crystal	case	functional	remark	O-O bond length [Å]	highest harmonic wavenumber of the defect's atoms, with the host held [cm-1]	mean Bader charge of that O [e]
O_i in a-In-Ga-Zn-O (In:Ga:Zn = 3:2:1)	charge 0, as a peroxide ion, with O bonded to In at 2.13 Å, In at 2.27 Å, and O bonded to In at 2.23 Å, In at 2.25 Å, In at 2.34 Å	DFT (r2SCAN)	a learned potential made the glass	1.505	869	-0.72
O interstitial defect in amorphous InGaZnO₄, cooling rate = 3 K/ps	charge 0, as a peroxide ion, with O bonded to Ga at 2.06 Å, In at 2.37 Å, In at 2.44 Å, and O bonded to Ga at 1.86 Å, In at 2.44 Å	DFT (r2SCAN)	a learned potential made the glass	1.492	882	-0.73
interstitial O₂ molecule in 10:1:1 amorphous In-Ga-Zn oxide (ratio In:Ga:Zn)	charge -2, as a peroxide ion, with O bonded to In at 2.16 Å, In at 2.25 Å, and O bonded to Ga at 1.95 Å, In at 2.29 Å	DFT (r2SCAN)	a learned potential made the glass	1.465	892	-0.70
O at an interstitial site in a-In₂O₃	charge 0, as a peroxide ion, with O bonded to In at 2.16 Å, In at 2.22 Å, and O bonded to In at 2.11 Å, In at 2.33 Å, In at 2.53 Å	DFT (r2SCAN)	a learned potential made the glass	1.509	839	-0.71
peroxide O-O dimer (self-trapped holes, defect charge +2) in amorphous Ga-Zn-O (1:1 Ga:Zn)	charge +2, as a peroxide ion, with O bonded to Zn at 1.95 Å, Zn at 1.97 Å, and O bonded to Ga at 1.85 Å, Zn at 2.44 Å	DFT (r2SCAN)	a learned potential made the glass; the holes would rather be in the valence band	1.491	885	-0.69
interstitial O in amorphous In-Ga-Zn oxide (In:Ga:Zn = 3:1:2)	charge 0, as a peroxide ion, with O bonded to Ga at 1.92 Å, Zn at 1.98 Å, and O bonded to Ga at 2.02 Å, Ga at 2.09 Å	DFT (r2SCAN)	a learned potential made the glass	1.500	853	-0.72
interstitial O₂ molecule in 5:1:6 amorphous In-Ga-Zn oxide (ratio In:Ga:Zn)	charge -2, as a peroxide ion, with O bonded to Zn at 1.97 Å, In at 2.28 Å, and O bonded to In at 2.19 Å, In at 2.27 Å	DFT (r2SCAN)	a learned potential made the glass; in a larger cell the conduction band may take its electrons	1.486	853	-0.71
interstitial O₂ molecule in a-GaZnO with Ga:Zn = 1:2	charge 0, as a triplet O2 molecule, with O bonded to no metal, and O bonded to no metal	DFT (r2SCAN)	a learned potential made the glass	1.208	1581	-0.03
self-trapped holes (a peroxide at charge +2) in amorphous Ga2O3	charge +2, as a peroxide ion, with O bonded to Ga at 1.88 Å, Ga at 2.02 Å, and O bonded to Ga at 1.89 Å	DFT (r2SCAN)	a learned potential made the glass	1.485	877	-0.69
an interstitial O2 molecule in amorphous Ga-Zn oxide (Ga:Zn = 5:1)	charge 0, as a triplet O2 molecule, with O bonded to Zn at 2.46 Å, and O bonded to no metal	DFT (r2SCAN)	a learned potential made the glass	1.207	1556	-0.06
interstitial O₂ molecule in a-InGaO with In:Ga = 1:2	charge 0, as a triplet O2 molecule, with O bonded to In at 2.48 Å, and O bonded to no metal	DFT (r2SCAN)	a learned potential made the glass	1.228	1427	-0.10
self-trapped holes (a peroxide at charge +2) in amorphous In-Ga oxide (In:Ga = 3:1)	charge +2, as a peroxide ion, with O bonded to In at 2.18 Å, In at 2.23 Å, and O bonded to In at 2.18 Å, In at 2.19 Å	DFT (r2SCAN)	a learned potential made the glass	1.490	850	-0.70
+2 charge state of the peroxide created when holes self-trap in amorphous 5:1:3 In-Ga-Zn oxide	charge +2, as a peroxide ion, with O bonded to In at 2.13 Å, In at 2.24 Å, and O bonded to In at 2.19 Å, In at 2.27 Å, In at 2.64 Å	DFT (r2SCAN)	a learned potential made the glass; the holes would rather be in the valence band	1.489	860	-0.70
interstitial O₂ molecule in 1:2:1 amorphous In-Ga-Zn oxide (ratio In:Ga:Zn)	charge -1, as a superoxide ion, with O bonded to Zn at 2.08 Å, Ga at 2.12 Å, and O bonded to In at 2.44 Å, In at 2.59 Å	DFT (r2SCAN)	a learned potential made the glass	1.320	1189	-0.41
interstitial O₂ molecule in a-InGaO with In:Ga = 1:1	charge 0, as a triplet O2 molecule, with O bonded to no metal, and O bonded to no metal	DFT (r2SCAN)	a learned potential made the glass	1.206	1582	-0.04
an interstitial O2 molecule in amorphous In-Ga-Zn oxide (In:Ga:Zn = 1:4:1)	charge -2, as a peroxide ion, with O bonded to Ga at 1.99 Å, Zn at 2.13 Å, and O bonded to Ga at 2.04 Å, Zn at 2.19 Å, In at 2.35 Å	DFT (r2SCAN)	a learned potential made the glass	1.487	840	-0.70
interstitial O₂ molecule in a-InZnO with In:Zn = 2:1	charge 0, as a triplet O2 molecule, with O bonded to no metal, and O bonded to no metal	DFT (r2SCAN)	a learned potential made the glass	1.204	1560	-0.08
an interstitial O2 molecule in amorphous In-Ga-Zn oxide (In:Ga:Zn = 1:1:2)	charge 0, as a triplet O2 molecule, with O bonded to no metal, and O bonded to Zn at 2.46 Å	DFT (r2SCAN)	a learned potential made the glass	1.212	1521	-0.07
+2 charge state of the peroxide created when holes self-trap in amorphous 2:1:1 In-Ga-Zn oxide	charge +2, as a peroxide ion, with O bonded to Zn at 1.89 Å, Zn at 2.13 Å, and O bonded to Ga at 1.90 Å, In at 2.25 Å	DFT (r2SCAN)	a learned potential made the glass; the holes would rather be in the valence band	1.507	825	-0.72
O_i in a-In-Ga-Zn-O (In:Ga:Zn = 4:1:1)	charge 0, as a peroxide ion, with O bonded to In at 2.15 Å, In at 2.37 Å, and O bonded to In at 2.15 Å, In at 2.28 Å, In at 2.38 Å	DFT (r2SCAN)	a learned potential made the glass	1.490	849	-0.72
an interstitial O2 molecule in amorphous Ga-Zn oxide (Ga:Zn = 1:5)	charge -2, as a peroxide ion, with O bonded to Ga at 1.93 Å, Zn at 1.93 Å, and O bonded to Zn at 1.97 Å, Zn at 2.08 Å	DFT (r2SCAN)	a learned potential made the glass	1.494	845	-0.71
+2 charge state of the peroxide created when holes self-trap in amorphous 1:3:6 In-Ga-Zn oxide	charge +2, as a peroxide ion, with O bonded to Zn at 1.99 Å, Zn at 2.12 Å, Zn at 2.18 Å, and O bonded to In at 2.10 Å, Zn at 2.13 Å, Zn at 2.48 Å	DFT (r2SCAN)	a learned potential made the glass; the holes would rather be in the valence band	1.493	832	-0.70
self-trapped holes (a peroxide at charge +2) in amorphous In-Zn oxide (In:Zn = 1:2)	charge +2, as a peroxide ion, with O bonded to Zn at 2.06 Å, In at 2.21 Å, In at 2.49 Å, and O bonded to Zn at 1.99 Å, In at 2.16 Å	DFT (r2SCAN)	a learned potential made the glass; the holes would rather be in the valence band	1.522	815	-0.73
O_i defect in amorphous In-Zn oxide, cation ratio In:Zn = 1:3	charge 0, as a peroxide ion, with O bonded to Zn at 1.98 Å, In at 2.18 Å, and O bonded to Zn at 1.94 Å, Zn at 2.08 Å, In at 2.27 Å	DFT (r2SCAN)	a learned potential made the glass	1.475	871	-0.71
an interstitial O2 molecule in amorphous In-Zn oxide (In:Zn = 5:1)	charge -2, as a peroxide ion, with O bonded to In at 2.30 Å, In at 2.34 Å, and O bonded to In at 2.21 Å, In at 2.23 Å, In at 2.52 Å	DFT (r2SCAN)	a learned potential made the glass	1.479	863	-0.71
interstitial O in amorphous In-Zn oxide (In:Zn = 1:5)	charge 0, as a peroxide ion, with O bonded to Zn at 1.99 Å, Zn at 2.01 Å, Zn at 2.30 Å, and O bonded to Zn at 1.96 Å, Zn at 2.05 Å	DFT (r2SCAN)	a learned potential made the glass	1.479	875	-0.71
O_i in a-In-Ga-Zn-O (In:Ga:Zn = 4:2:3)	charge 0, as a peroxide ion, with O bonded to Zn at 1.91 Å, In at 2.18 Å, and O bonded to In at 2.22 Å, In at 2.28 Å, In at 2.31 Å	DFT (r2SCAN)	a learned potential made the glass	1.503	864	-0.72
O_i defect in amorphous In-Ga oxide, cation ratio In:Ga = 1:5	charge 0, as a peroxide ion, with O bonded to Ga at 1.91 Å, Ga at 2.07 Å, and O bonded to Ga at 1.98 Å, Ga at 2.29 Å	DFT (r2SCAN)	a learned potential made the glass	1.472	872	-0.71
interstitial O₂ molecule in 1:1:4 amorphous In-Ga-Zn oxide (ratio In:Ga:Zn)	charge -2, as a peroxide ion, with O bonded to Ga at 2.06 Å, In at 2.29 Å, and O bonded to Zn at 1.96 Å, Zn at 2.00 Å	DFT (r2SCAN)	a learned potential made the glass	1.476	864	-0.71
an interstitial O2 molecule in amorphous In-Ga-Zn oxide (In:Ga:Zn = 2:3:1)	charge -1, as a superoxide ion, with O bonded to In at 2.22 Å, and O bonded to In at 2.48 Å	DFT (r2SCAN)	a learned potential made the glass	1.317	1192	-0.39
interstitial O₂ molecule in 2:1:3 amorphous In-Ga-Zn oxide (ratio In:Ga:Zn)	charge -1, as a superoxide ion, with O bonded to Zn at 2.16 Å, In at 2.45 Å, and O bonded to Zn at 2.13 Å, In at 2.29 Å	DFT (r2SCAN)	a learned potential made the glass	1.333	1139	-0.42
O_i defect in amorphous Ga-Zn oxide, cation ratio Ga:Zn = 2:1	charge 0, as a peroxide ion, with O bonded to Ga at 1.94 Å, Ga at 1.96 Å, and O bonded to Ga at 1.89 Å, Zn at 2.33 Å	DFT (r2SCAN)	a learned potential made the glass; the holes would rather be in the valence band	1.480	883	-0.70